Relaxed structures from a DFT study of a free-standing (101) film of 8 cation layers cut from polar orthorhombic (Pca21) HfO2; polar axis c, with 3 HCl taken up on each face per 36 Å² cell

They can include metastable forms, forms that only their symmetry keeps from distorting, and reference structures, such as a clean host or a free molecule. Many lattices were held, and may come from another functional. Learned potentials proposed many of the starting structures, and made any amorphous part.

A film (6 Cl, 6 H, 16 Hf and 32 O atoms), relaxed in r2SCAN+rVV10:
60
Lattice="5.0147 0 0 0 7.2581 0 0 0 32.4" pbc="T T F"
Cl 2.8 3.421 7.014
H 4.48 4.551 7.018
H 0.288 5.908 7.093
Cl 0.317 0.77 7.216
O 0.335 4.943 7.263
Cl 2.829 6.399 8.329
H 4.23 2.873 8.432
Hf 1.472 4.2 9.014
O 4.834 2.904 9.214
Hf 1.128 0.558 9.503
O 2.218 2.247 9.58
O 0.408 5.845 9.906
O 2.758 4.47 10.535
Hf 3.616 2.525 11.023
O 4.962 0.902 11.138
O 2.476 0.158 11.193
Hf 3.959 5.908 11.34
O 4.862 3.969 11.815
O 2.315 2.495 12.529
Hf 1.372 0.57 12.901
O 2.568 5.474 13.112
O 0.022 6.269 13.102
Hf 1.152 3.979 13.35
O 0.165 2.024 13.741
O 2.704 0.539 14.392
Hf 3.658 5.892 14.82
O 0.009 4.345 15.041
O 2.487 3.543 15.073
Hf 3.869 2.005 15.267
O 4.823 0.093 15.71
O 2.306 5.857 16.319
Hf 1.359 3.96 16.763
O 2.527 1.595 16.985
O 4.995 2.426 16.974
Hf 1.151 0.061 17.228
O 0.175 5.403 17.651
O 2.647 3.898 18.316
Hf 3.676 2.006 18.674
O 0.03 0.491 18.929
O 2.462 6.88 18.893
Hf 3.836 5.389 19.141
O 4.78 3.473 19.648
O 2.313 1.83 20.138
Hf 1.365 7.22 20.674
O 2.311 5.14 20.815
O 4.776 5.941 20.863
Hf 1.262 3.318 21.022
O 0.297 1.533 21.685
O 2.734 7.251 22.235
O 2.892 3.179 22.403
Hf 3.542 5.255 22.535
O 0.333 4.185 22.661
Hf 3.786 1.505 23.04
H 0.579 3.908 23.565
Cl 0.116 6.777 23.894
O 0.066 2.525 24.595
Cl 2.693 4.917 24.775
H 0.929 2.094 24.886
Cl 2.583 1.276 25.233
H 4.551 2.707 25.386

A film (6 Cl, 6 H, 16 Hf and 32 O atoms), relaxed in r2SCAN+rVV10:
60
Lattice="5.0147 0 0 0 7.2581 0 0 0 32" pbc="T T F"
Cl 1.539 4.343 6.993
H 4.401 7.089 7.22
Cl 1.796 0.79 7.27
O 4.5 6.708 8.1
H 3.623 6.361 8.437
Cl 4.083 3.069 8.837
Hf 1.43 4.099 9.323
Hf 1.001 0.121 9.478
O 2.476 5.929 9.463
O 1.642 2.091 9.889
O 0.127 5.385 10.276
O 4.396 0.548 10.686
Hf 3.228 2.077 11.16
O 2.407 4.076 11.301
H 5.006 4.116 11.256
Hf 3.451 5.946 11.383
O 2.007 0.198 11.514
O 4.849 3.417 11.939
O 4.666 6.369 13.03
O 2.683 2.028 13.125
Hf 1.416 3.699 13.324
O 2.346 5.579 13.32
Hf 1.255 0.255 13.454
O 0.316 1.988 13.919
O 0.377 4.487 14.917
Hf 3.753 5.654 14.915
O 2.523 0.213 15.024
O 2.748 3.65 15.069
Hf 3.779 1.849 15.212
O 4.989 0.008 15.532
O 2.756 5.584 16.711
O 4.828 2.592 16.781
Hf 1.449 3.82 16.791
O 2.429 1.797 16.953
Hf 1.428 7.178 17.066
O 0.356 5.42 17.546
O 0.35 0.671 18.644
Hf 3.767 1.927 18.616
O 2.462 3.775 18.57
O 2.747 7.113 18.751
Hf 3.826 5.338 18.915
O 4.834 3.508 19.419
O 2.599 1.823 20.233
Hf 1.457 0.045 20.521
O 4.817 6.065 20.527
O 2.385 5.308 20.604
Hf 1.444 3.426 20.687
O 0.37 1.653 21.38
O 2.8 0.042 22.098
O 2.972 3.372 22.205
O 0.461 4.323 22.302
Hf 3.654 5.374 22.332
Hf 3.84 1.638 22.717
H 0.694 3.968 23.183
Cl 0.247 6.925 23.587
O 0.171 2.659 24.231
H 1.02 2.22 24.552
Cl 2.859 5.064 24.589
Cl 2.694 1.444 24.941
H 4.663 2.92 25.007

A film (6 Cl, 6 H, 16 Hf and 32 O atoms), relaxed in r2SCAN+rVV10:
60
Lattice="5.0147 0 0 0 7.2581 0 0 0 31.6" pbc="T T F"
Cl 0.854 0.194 6.993
Cl 2.66 3.328 7.185
H 0.375 5.396 7.214
H 4.273 4.235 7.378
O 0.183 4.523 7.62
H 4.229 2.202 8.29
Cl 3.328 6.622 8.669
O 4.841 2.162 9.06
Hf 1.292 3.8 9.329
Hf 1.111 0.338 9.428
O 2.213 1.974 9.679
O 0.687 5.652 10.013
O 3.057 4.167 10.379
Hf 3.713 2.157 10.995
Hf 3.844 5.846 11.12
O 5.01 0.533 11.215
O 2.527 0.171 11.306
O 0.447 3.344 11.28
O 2.982 2.673 12.781
O 0.023 5.614 12.764
O 2.536 5.4 12.905
Hf 1.289 0.034 12.973
Hf 1.224 3.774 13.114
O 0.518 1.823 13.6
O 3.056 0.329 14.092
Hf 3.757 5.643 14.609
Hf 3.753 2.125 14.723
O 5.001 3.96 14.83
O 0.564 6.7 14.926
O 2.497 3.815 14.985
O 5.006 1.81 16.362
O 3.073 6.181 16.424
O 2.494 1.665 16.524
Hf 1.244 3.498 16.626
Hf 1.251 7.24 16.74
O 0.549 5.296 17.259
O 3.016 3.802 17.76
Hf 3.732 1.847 18.239
O 0.032 0.228 18.438
Hf 3.8 5.588 18.375
O 2.534 0 18.592
O 0.465 2.962 18.566
O 2.945 2.258 20.067
O 2.496 5.093 20.15
O 0.008 5.477 20.051
Hf 1.338 7.039 20.237
Hf 1.216 3.456 20.348
O 0.53 1.457 20.951
O 3.144 7.232 21.403
O 4.717 3.652 21.642
Hf 3.61 5.271 21.927
Hf 3.824 1.819 22.041
O 2.335 3.438 22.291
Cl 0.758 6.3 22.707
H 1.704 3.352 23.049
O 2.757 1.032 23.798
H 2.816 0.069 24.028
Cl 0.143 2.386 24.138
Cl 3.287 5.392 24.371
H 2.982 1.514 24.607
